Computed values

## Sc2CuSi2 (P4/mbm), on the lattice of Sc2AgSi2
MS0 results
density of states within about 0.2 eV of the Fermi level: 0.465 states/eV per atom

## Zn4PbGeO8 (F-43m)
r2SCAN results
density: 7.043 g/cm³
mean distance to the nearest neighbour: 1.959 Å
lattice constant a: 8.578 Å
mean distance from the Pb site to its 4 nearest neighbours: 2.047 Å

## Rh-Ag compound RhAg4 (No. 87), uniaxial [001] strain of -2.4%
r2SCAN results
density of states within about 0.2 eV of the Fermi level: 0.408 states/eV per atom
energy relative to the unstrained cell: 1.746 meV/atom
uniaxial stress, positive in tension: -1.336 GPa

## Bi2SO6 (No. 68)
PBEsol results
mean electron mass: 0.58 m_e

## Ni-Au-In compound NiAuIn (No. 74)
MACE-MPA-0 (machine-learned potential) results
remark: without LO-TO splitting
top optical phonon: 212 cm-1

## Ca2AgCuS4 (C2/m)
PET-OMAD-S (machine-learned potential) results
shear modulus (Hill average): 21.10 GPa
Young's modulus (Hill average): 55.88 GPa
Poisson's ratio (Hill average): 0.324
longitudinal speed of sound in a polycrystal: 4.577 km/s
transverse speed of sound in a polycrystal: 2.334 km/s
elastic Debye temperature: 285.2 K

## ZnCu2SiSSe3 (No. 8)
LDA results
volume: 19 Å³/atom

## TiHfN2S (No. 107), biaxial ε_∥ = -1%, (001) plane
PET-OMAD-S (machine-learned potential) results
lowest optical phonon at the zone centre (negative if imaginary): 52.20 cm⁻¹

## Ga4NAs3 (Amm2)
mBEEF results
density of states within about 0.2 eV of the Fermi level: 0.090 states/eV per atom

## AuBiS2 (R-3m), +0.75% biaxial strain in the (0001) plane
WC results
remark: without LO-TO splitting
top optical phonon: 389 cm-1

## Ti3ZrC2As2 (P3m1)
PBEsol+SOC results
density of states within about 0.2 eV of the Fermi level: 0.668 states/eV per atom

## SrHOI (P63mc)
PBEsol results
elastic Debye temperature: 209.2 K